DFT results

We ran DFT (PBEsol) on Li replacing Sc in rock-salt scandium monosulfide (Fm-3m) (6.25% Li) and found that its DOS near EF (about ±0.4 eV) is 0.478 states/eV per atom.

When a substitutional Zr atom in bcc molybdenum (1 in 32) is calculated with HISS, the DOS near EF (about ±0.4 eV) is 0.376 states/eV per atom.

When Pt substituting for Ni in Ni2GeO4 (I41/amd) (1 in 8) is calculated with r2SCAN meta-GGA, the energy of substitution is 4.23 eV.

We ran HSE06 hybrid DFT on the (100) surface of AgGaS2 (Pmn21) (7.8 Å film) and found that its theoretical electronic band gap is 2.58 eV. Experimentally, bulk AgGaS2 (I-42d) has a band gap of 2.75 eV (298 K).